According to HSE06 on r2SCAN geometries, interstitial Ru at the Lomer edge dislocation in Si (space group Fd-3m) (Burgers vector 1/2⟨110⟩, line along ⟨110⟩, glide plane (001), core structure: 5/7 ring, one defect per 15.4 Å of line) (remark: not checked against measurements; the crystal between the cell's cores is strongly sheared) has a most stable charge state (at the core, Fermi level at mid-gap) of 0.00 e, a most stable charge state (in the bulk, Fermi level at mid-gap) of 0.00 e, a transition level above the bulk valence band (0/-1, at the core) of 0.61 eV, a transition level above the bulk valence band (-1/-2, at the core) of 0.87 eV, a transition level above the bulk valence band (+1/0, in the bulk) of 0.12 eV and a transition level above the bulk valence band (0/-1, in the bulk) of 1.14 eV. At the DD-PBE0 on r2SCAN geometries level, an extra Sb atom in amorphous fluorosilicate glass (SiOF) with 7% F (electron chemical potential at midgap) (remark: not checked against measurements; the glass is a bond-switching model) shows a most stable charge state of 1 e. According to r2SCAN meta-GGA, amorphous SiO₂ with one added Li atom (electron chemical potential at midgap) (remark: not checked against measurements; a learned potential made the glass) has a most stable charge state of 1 e. According to HSE06 on r2SCAN geometries, substitutional B on the C site at the C-core 90° Shockley partial in the basal plane of silicon carbide (space group P6₃mc) (4H polytype, Burgers vector 1/3⟨1-100⟩, line along ⟨11-20⟩, glide plane (0001), core structure: glide set, with the double-period reconstruction, one defect per 12.3 Å of line) (remark: not checked against measurements) has a most stable charge state (at the core, Fermi level at mid-gap) of -1 e, a most stable charge state (in the bulk, Fermi level at mid-gap) of -1 e, a transition level above the bulk valence band (+1/0, at the core) of 1.06 eV, a transition level above the bulk valence band (0/-1, at the core) of 1.36 eV, a transition level above the bulk valence band (+1/0, in the bulk) of 0.01 eV and a transition level above the bulk valence band (0/-1, in the bulk) of 0.59 eV. According to PBEsol on r2SCAN geometries, interstitial K in OH-containing a-SiO₂ at one OH group per six Si (electron chemical potential at midgap) (remark: not checked against measurements; the glass is a bond-switching model) has a most stable charge state of 1 e. At the r2SCAN meta-GGA level, an extra Cs atom in hydrogenated amorphous silicon carbonitride (SiCN:H) with 39% H (Fermi level at mid-gap) (remark: not checked against measurements; the glass is a bond-switching model) shows a most stable charge state of 1 e. At the HSE06 on r2SCAN geometries level, Ga-site Si at the 30° As-core Shockley partial in gallium(III) arsenide (space group F4̄3m) (Burgers vector 1/6⟨112⟩, line along ⟨110⟩, glide plane (111), core structure: glide set, with its core atoms paired along the line, one defect per 16.0 Å of line) (remark: not checked against measurements) shows a most stable charge state (at the core, Fermi level at mid-gap) of 1 e and a most stable charge state (in the bulk, Fermi level at mid-gap) of 1 e. According to PBEsol on r2SCAN geometries, amorphous ZrO₂ with one added Zn atom (electron chemical potential at midgap) (remark: not checked against measurements; a learned potential made the glass) has a most stable charge state of 2 e. According to HSE06 on r2SCAN geometries, amorphous HfO₂ with one added Co atom (electron chemical potential at midgap) (remark: not checked against measurements; a learned potential made the glass) has a most stable charge state of 2 e. At the r2SCAN meta-GGA level, amorphous Al₂O₃ with one added La atom (electron chemical potential at midgap) (remark: not checked against measurements; a learned potential made the glass) shows a most stable charge state of 3 e. According to DD-PBE0 on r2SCAN geometries, an excess Ga atom in a SiC:H dielectric with 42% H (electron chemical potential at midgap) (remark: not checked against measurements; the glass is a bond-switching model; no lower charge was tried) has a most stable charge state of 0.00 e. At the PBEsol on r2SCAN geometries level, an extra aluminum atom in H-free silicon oxycarbide glass containing 9% C (electron chemical potential at midgap) (remark: not checked against measurements; the glass is a bond-switching model) shows a most stable charge state of 1 e. According to r2SCAN+rVV10 on r2SCAN geometries, an extra Na atom in amorphous SiO2 with one OH group to six Si (Fermi level at mid-gap) (remark: not checked against measurements; the glass is a bond-switching model) has a most stable charge state of 1 e. According to HSE06 on r2SCAN geometries, O replacing N at a screw-type threading dislocation with a c-type Burgers vector in gallium(III) nitride (space group P6₃mc) (b = [0001], line direction [0001], lowest-energy core found, one defect every 10.4 Å along the line) (remark: not checked against measurements) has a most stable charge state (at the core, Fermi level at mid-gap) of 1 e, a most stable charge state (in the bulk, Fermi level at mid-gap) of 1 e and a transition level above the bulk valence band (+1/-1, at the core) of 2.44 eV. At the PBEsol on r2SCAN geometries level, an extra Na atom in porous organosilicate glass (SiCOH) with two methyl groups to three Si (electron chemical potential at midgap) (remark: not checked against measurements; the glass is a bond-switching model) shows a most stable charge state of 1 e. At the PBEsol on r2SCAN geometries level, amorphous SiO₂ with one added Sn atom (electron chemical potential at midgap) (remark: not checked against measurements; a learned potential made the glass) shows a most stable charge state of 1 e.